HSE06 hybrid DFT predicts that the complex formed by a F interstitial defect and a lattice vacancy in Ge (at the measured lattice, charge -1, spin 1, about Cs symmetry, nucleus: Ge with 3 Ge at 2.45 to 2.50 Å and 1 F at 2.74 Å, with the most spin, mean of 2 alike) (remark: the ground state is unsure; probably depends on the cell's size; the isotropic part lacks core polarization) has an a_iso(⁷³Ge) of -120 MHz and an anisotropic ⁷³Ge hyperfine coupling constant b (A∥ = a + 2b) of -7.37 MHz.

PBE0-D3(BJ)/SMD//B3LYP-D4 gives solution-phase (water) cleavage of Si-H in cluster SiH(CH₃)₂-H representing H-rich SiC or SiCO, by HF₂⁻ (with 3 extra water molecules treated explicitly, 1 mol L⁻¹ etchant, direct pathway involving no adduct) (remark: this method missed its lab check) a G_rel of the reactant complex (RC) at 25 °C, with the infinitely separated reactants set to zero of 29.5 kJ mol⁻¹, a transition-state Gibbs energy with respect to the separated reactants at 25 °C (Si-F bond forming, Si-H bond breaking, hydrogen transfer) of 89.1 kJ mol⁻¹ and a ΔG of the product complex vs. separated reactants (25 °C) of -35.8 kJ mol⁻¹.

LAK ΔSCF on r²SCAN geometries predicts that a Zn atom (neighbours O at 1.92, 1.95 and 1.98 Å; H at 1.77 Å; nearest metal In at 2.98 Å; 1.76 Å from the defect) at an O vacancy holding one H (charge -1; as H on metal; the missing O was bonded to 4 In; nearest metals In at 1.7 Å, In at 1.8 Å, In at 2.2 Å, In at 2.4 Å and Zn at 3.2 Å) in amorphous In-Ga-Zn oxide (In:Ga:Zn = 5:1:3) (remark: not checked against measurements; a learned potential made the glass; it may ionize in a larger cell; metals trap two of the electrons, and in HSE06 such forms are almost never as stable as charge +1; without the cell's charged background, about 0.2 eV higher per unit of positive charge) has a ΔBE(Zn 2p) relative to the Zn mean in the defect-free film of -0.22 eV.

binary-encounter-Bethe (BEB) theory on G0W0 levels//ωB97X-D3(BJ) predicts that gaseous GaMe2F (name: fluorodimethylgallium) (remark: not checked against measurements) has a total ionization cross section at an incident electron energy of 12 eV of 0.145 Å², a total ionization cross section at an incident electron energy of 15 eV of 0.806 Å², a total ionization cross section at an incident electron energy of 20 eV of 3.08 Å², a total ionization cross section at an incident electron energy of 30 eV of 6.38 Å², a total ionization cross section at an incident electron energy of 50 eV of 9.37 Å² and a total ionization cross section at an incident electron energy of 70 eV of 10.2 Å².

r2SCAN meta-GGA gives an O atom (bonded to 1 Ga and 3 Zn; 3.06 Å from the defect) at interstitial H (charge -1; as a hydroxyl; nearest metals Zn at 2.4 Å, Zn at 2.4 Å, Zn at 2.5 Å, Zn at 2.8 Å and In at 2.9 Å) in amorphous phase of In-Ga-Zn-O with 1:1:2 cation stoichiometry (remark: such values missed their lab check; a learned potential made the glass; it may ionize in a larger cell; metals trap two of the electrons, and in HSE06 such forms are almost never as stable as charge +1; includes a lasting rearrangement of the glass) a nuclear quadrupole coupling constant C_Q of ¹⁷O of -1.30 MHz and an asymmetry parameter of the nuclear quadrupole interaction of 0.46.

r2SCAN meta-GGA gives wurtzite ZnS with 4.17% Ca on the cation sublattice (zero stress, one Zn₄₆Ca₂S₄₈ special quasirandom structure (SQS)) (remark: not checked against measurements) a c-axis longitudinal acoustic velocity with piezoelectric stiffening of 5.81 km s⁻¹.

HSE06 ΔSCF on r²SCAN+rVV10 geometries predicts that an O atom (in H5O3Si2; bonded to O and Si; accepting an H bond from O) of the adsorbed product of the step O-SiH2(SiH3)* + O3 → O-SiH(SiH3)(OOOH)* (earlier: Si3H8 binds at O-H and loses SiH3 as SiH4) on α-cristobalite SiO2(101) with 4.9 single silanols per nm² (coverage 0.61 per nm²) (remark: its lab check passed, but had no case like this; the product may have lower forms; less sure, as electrons probably drifted into a level that the hole pulls down) has an O 1s binding energy (referenced to the vacuum level of the adsorbate-free surface, calibrated to one measured line) of 538.63 eV and a binding energy offset of the oxygen 1s photoemission peak from the substrate's own peak of 0.68 eV.

harmonic transition-state theory on optB88-vdW//rev-vdW-DF2 predicts that the dissociation of adsorbed CH₃OH into adsorbed CH₂OH and H on CH₂CHCH₂-precovered Ru(0001) (2.9 CH₂CHCH₂ per nm²) (slab area 1.02 × 10⁻¹⁴ cm² per cell) (remark: the same calculation in rev-vdW-DF2 missed its lab check on clean surfaces' barriers; any barrier to entering the layer is left out) has a log10 of the probability of reaction per impinging gas molecule at 300 °C, provided the layer does not block it of -6.0.